Simulation summary

Crystal, Space group, System, Method, Remark, Result, experiment
B-doped Si(001) with +3% applied strain in As ambient (Δμ_As = −0.41 eV), -, -, VASP (PBE), -, clearing potential Δμ_clear -0.829 eV; chemical-potential margin to the nearest phase boundary 0.35 eV; energy of segregation -0.122 eV, -
orthorhombic cesium stannate (Cs2SnO3), "Cmcm, orthorhombic", (110) facet, r2SCAN meta-GGA, -, ionization energy 3.21 eV, -
rhombohedral Pt2AuCd(01-12) surface, "R-3m, rhombohedral", -, DFT (PBE), perhaps lowered by a distortion, surface energy per unit area 0.83 J m-2, -
orthorhombic LaLuS3, "Pnma, orthorhombic", H interstitial (H_{i}), "r²SCAN, against HSE06's band edges", -, "H_i donor level below the CBM 1.48 eV; acceptor level above the VBM 1.90 eV; min(E_T − E_V, E_C − E_T) for the deepest defect level 1.48 eV", -
cubic PdIn2, "Fm-3m, cubic", -, r2SCAN meta-GGA, -, volume per atom 21.8 A^3/atom, -
L12 Pt3Sn(110) surface, -, -, r²SCAN+rVV10, -, surface energy per unit area 2.06 J m-2, -
rhombohedral ThOI2, "R3m, rhombohedral", -, r²SCAN+rVV10, -, E_form -2.50 eV/atom, "ThOI2 (phase not stated): formation enthalpy -955 kJ/mol, or -2.47 eV/atom (298 K)"
"threefold F in HfO2, 4.6 nm on 1.6 nm of SiO2 with a dipole of +0.4 V", -, -, DFT (PBEsol), -, equivalent oxide thickness 2.64 nm, -
tetragonal ordered CdIn0.75Ga1.25S4, "P-4, tetragonal", -, r²SCAN+rVV10, -, density ρ 4.16 g/cm^3; energy relative to competing phases 25 meV/atom; E_coh per atom 3.58 eV/atom, -
Co2Ni3Al4, Cmmm, (010) surface, RPBE, -, RPBE adsorption energy of H -0.35 eV; DFT-RPBE CH3 adsorption energy 1.00 eV; ΔE(*H) − ΔE(*CH3) (GGA-RPBE) -1.34 eV, -
"VV (q = 0) in 3C-SiC with one back Sn and strain components (−2%, −2%, −0.5%)", -, -, "Our DFT code (PBE, 216 sites)", -, ZFS parameter D 1177 MHz; anisotropic hyperfine constant b of ¹³C at C1 17.9 MHz, -
orthorhombic BaNdAgS3, "Cmcm, orthorhombic", -, r²SCAN+rVV10, -, E_form -1.91 eV/atom, -
orthorhombic potassium tetrachloroborate (KBCl4), "Cmcm, orthorhombic", -, r²SCAN+rVV10, -, net magnetic moment μ 0.00 μB/atom, -
LaNiSb, P63/mmc, -, r²SCAN+rVV10, -, volume per atom 23.5 A^3/atom, -
ThBrF3, Pnma, -, r²SCAN+rVV10, -, volume per atom 17.1 A^3/atom, -
HgCl2, Pnma, -, HSE06+D3, -, net magnetic moment μ 0.00 μB/atom, -